DFT results

first-formed intermediate in the aqueous reaction of HF2⁻ with the GeO2 model cluster GeCl(OH)2-OGeH3 that breaks the germanium–oxygen bond, 3 further explicit waters, etchant at 1 mol/L, associative path; at this point: adduct by ωB97M-V/SMD//B3LYP-D4 → Ge-O Wiberg bond order (bond to the leaving group) 0.73, intrinsic atomic orbital charge on the central Ge 1.66 e, intrinsic atomic orbital charge on the leaving O -0.91 e, Ge-F Wiberg bond order (new bond) 0.48
intermediate in the aqueous cleavage of the Ge-O bond of GeH2(SiH3)-OH (a cluster model of SiGe) by acid hydrolysis with H3O⁺, 3 further explicit waters, etchant at 1 mol/L, associative path; at this point: adduct by ωB97M-V/SMD//B3LYP-D4 → Ge-O Wiberg bond order (bond to the leaving group) 0.18, intrinsic atomic orbital charge on the central Ge 0.62 e, intrinsic atomic orbital charge on the leaving O -0.73 e
second intermediate of Ge-O bond breaking in the aqueous etching of GeO2 by H2SO4 (modeled with the Ge(OH)3-OGe(OH)3 cluster), 3 further explicit waters, etchant at 1 mol/L, its parts already together, associative path; at this point: adduct by ωB97M-V/SMD//B3LYP-D4 → Ge-O Wiberg bond order (bond to the leaving group) 0.45, intrinsic atomic orbital charge on the central Ge 1.76 e, intrinsic atomic orbital charge on the leaving O -0.79 e
second intermediate in the aqueous cleavage of the Ge-O bond of Ge(OH)2F-OSiH3 (a cluster model of SiGe's oxide) by water, 3 further explicit waters, in pure water, associative path; at this point: adduct by ωB97M-V/SMD//B3LYP-D4 → Ge-O Wiberg bond order (bond to the leaving group) 0.54, intrinsic atomic orbital charge on the central Ge 1.76 e, intrinsic atomic orbital charge on the leaving O -0.97 e
third transition state in the aqueous cleavage of the Ge-O bond of Ge(OH)2F-OGe(OH)3 (a cluster model of GeO2) by water, 3 further explicit waters, in pure water, associative path; at this point: H transfer by ωB97M-V/SMD//B3LYP-D4 → Ge-O Wiberg bond order (bond to the leaving group) 0.47, intrinsic atomic orbital charge on the central Ge 1.77 e, intrinsic atomic orbital charge on the leaving O -0.86 e
first intermediate in the aqueous cleavage of the Ge-O bond of GeCl(OH)2-OGeH3 (a cluster model of GeO2) by F⁻, 3 further explicit waters, etchant at 1 mol/L, associative path; at this point: adduct by ωB97M-V/SMD//B3LYP-D4 → Ge-O Wiberg bond order (bond to the leaving group) 0.73, intrinsic atomic orbital charge on the central Ge 1.66 e, intrinsic atomic orbital charge on the leaving O -0.92 e, Ge-F Wiberg bond order (new bond) 0.48
intermediate IM2 in the Ge-O bond-breaking reaction of HF2⁻(aq) with the GeO2 model cluster GeCl(OH)2-OGeH3, 3 further explicit waters, etchant at 1 mol/L, associative path; at this point: adduct by ωB97M-V/SMD//B3LYP-D4 → Ge-O Wiberg bond order (bond to the leaving group) 0.42, intrinsic atomic orbital charge on the central Ge 1.61 e, intrinsic atomic orbital charge on the leaving O -0.81 e, Ge-F Wiberg bond order (new bond) 0.51
first intermediate in the aqueous cleavage of the Ge-O bond of Ge(OH)3-OH by H3PO4, 3 further explicit waters, etchant at 1 mol/L, associative path; at this point: adduct by ωB97M-V/SMD//B3LYP-D4 → Ge-O Wiberg bond order (bond to the leaving group) 0.66, intrinsic atomic orbital charge on the central Ge 1.76 e, intrinsic atomic orbital charge on the leaving O -0.85 e
third transition state in the aqueous cleavage of the Ge-O bond of Ge(OH)3-OH by HF with H3O⁺, 3 further explicit waters, etchant at 1 mol/L, its parts already together, associative path; at this point: Ge-O breaks by ωB97M-V/SMD//B3LYP-D4 → Ge-O Wiberg bond order (bond to the leaving group) 0.07, intrinsic atomic orbital charge on the central Ge 1.84 e, intrinsic atomic orbital charge on the leaving O -0.78 e
TS3 for Ge–O cleavage by HBr in the GeO2 cluster model Ge(OH)3-OGe(OH)3 in aqueous solution, 3 further explicit waters, etchant at 1 mol/L, its parts already together, associative path; at this point: Ge-O breaks by ωB97M-V/SMD//B3LYP-D4 → Ge-O Wiberg bond order (bond to the leaving group) 0.20, intrinsic atomic orbital charge on the central Ge 1.55 e, intrinsic atomic orbital charge on the leaving O -0.83 e
second intermediate in the aqueous cleavage of the Ge-O bond of Ge(OH)3-OGe(OH)3 (a cluster model of GeO2) by H2O2 (keeping its O-O bond), 3 further explicit waters, etchant at 1 mol/L, associative path; at this point: adduct by ωB97M-V/SMD//B3LYP-D4 → Ge-O Wiberg bond order (bond to the leaving group) 0.39, intrinsic atomic orbital charge on the central Ge 1.74 e, intrinsic atomic orbital charge on the leaving O -0.80 e
fifth transition state in the aqueous cleavage of the Ge-O bond of Ge(OH)F2-OGe(OH)3 (a cluster model of GeO2) by H2O2 (keeping its O-O bond), 3 further explicit waters, etchant at 1 mol/L, associative path; at this point: Ge-O breaks by ωB97M-V/SMD//B3LYP-D4 → Ge-O Wiberg bond order (bond to the leaving group) 0.09, intrinsic atomic orbital charge on the central Ge 1.80 e, intrinsic atomic orbital charge on the leaving O -0.81 e